First-principles data

| crystal | space group | method | λ_dip (reflectance) [nm] | dip reflectance [%] |
|---|---|---|---|---|
| GaY4C2S | P-6m2 | DFT-r2SCAN | 400 | 24 |
| In3PtPd2Y3 | P-62m | DFT-r2SCAN | 400 | 42 |
| Zn3Ag2Y | P6/mmm | DFT-r2SCAN | 470 | 40 |
| HfZrBiP | P-3m1 | DFT-r2SCAN | 460 | 44 |
| PtLaP | P-6m2 | DFT-r2SCAN | 520 | 36 |
| Zn3AuLa4 | P4/mmm | DFT-r2SCAN | 600 | 59 |
| TiCoGa5 | P4/mmm | DFT-r2SCAN | 550 | 49 |
| ZnLa6Se5 | C2/m | r2SCAN+rVV10 | 470 | 16 |
| Mg3Ir3Ga2B | P-62m | DFT-r2SCAN | 650 | 43 |
| Ti6TaIr5 | Cmmm | DFT-r2SCAN | 410 | 49 |
| RuNiLaSi2 | I-4m2 | DFT-r2SCAN | 540 | 45 |
| PtRhAs | F-43m | DFT-r2SCAN | 480 | 40 |
| ZrTaAlC | P-6m2 | DFT-r2SCAN | 400 | 41 |
| YMgZnIn | F-43m | DFT-r2SCAN | 740 | 43 |
| ZrAl2Sr3O9 | P-3m1 | DFT-r2SCAN | 650 | 2 |
| LaMg2Ag2In2 | R-3m | DFT-r2SCAN | 720 | 47 |
| YTe | P6_3/mmc | r2SCAN+rVV10 | 420 | 16 |
| PdAuZn4 | C2/m | DFT-r2SCAN | 400 | 51 |
| Cu4ZrSc3 | P4/mmm | DFT-r2SCAN | 460 | 31 |
| Hf2ZrIn | I4/mmm | DFT-r2SCAN | 410 | 46 |
| BaPt2Zn4 | P42/mnm | DFT-r2SCAN | 680 | 51 |
| HfTiMnFe | P4mm | DFT-r2SCAN | 560 | 45 |
| NiCr3 | Pm-3n | DFT-r2SCAN | 660 | 55 |
| La3Zr2TaN6 | C2/m | DFT-r2SCAN | 480 | 12 |